DFT results

SG4 predicts that the (010) surface of K2HgTe2 (C2/m) (7.0 Å film) has an ionization energy of 4.68 eV.
r²SCAN+rVV10 gives the neutral point defect Co(Te) in CoTeBr (C2/m, monoclinic) (36-atom cell) (remark: doubtful) a total magnetic moment per cell of 5 μ_B and a largest local magnetic moment (spin contribution) of 2.308 μ_B.
MACE-MPA-0 (machine-learned potential) gives Pt substituting for Co in CoAl11 (P-3m1) (1 in 4) a substitutional energy of -0.93 eV.
WC gives potassium aurate(100) (Cmcm, orthorhombic) (8.7 Å film) (remark: doubtful: it includes the strain energy of another functional's geometry) a γ_surf of 0.23 J m⁻².